First-principles data

| formula | symmetry | case | theory | remark | p contribution to the site's PAW-sphere spin magnetisation [electrons] |
|---|---|---|---|---|---|
| alpha-quartz silica | P3₂21 | carbon incorporated on the silicon sublattice, charge -1, spin 1/2, about C1 symmetry, nucleus: O with 2 Si at 1.60 to 1.61 Å, 3.78 Å from the atom with the most spin | HSE | this charge is never the stable one | 0.002 |
| m-hafnium oxide | - | pair made of an interstitial fluorine atom and an interstitial hydrogen atom, charge +1, spin 1/2, about C1 symmetry, nucleus: O with 1 F at 2.12 Å, 3 Hf at 2.17 to 2.22 Å and 1 O at 2.23 Å, with the most spin | HSE | - | 0.611 |